Simulation summary

At the PBE+D3(BJ) level, a neutral Sn-on-C antisite (site 1 of 3) in SnC in P63mc (48-atom cell, Sn-rich) (remark: doubtful: it includes the strain energy of another functional's geometry) shows an E_f of 4.9 eV. At the DFT (PBE) level, the Nd₂O₂Sb(1 0 1) surface in No. 139 (3.8 Å thick) shows a max. atomic spin moment m_s of 2.873 μ_B. According to DFT (PBE), the (010) surface of Ru2PtNi in C2/m (6.7 Å film) has a calculated bandgap energy of 0.0 eV. At the HSEsol level, a 2D slab of SbSc₃Te₆ (remark: doubtful: it includes the strain energy of another functional's geometry) shows a mixing energy relative to isostructural Sc₂Te₃ and Sb₂Te₃ sheets of -9.678 meV/atom.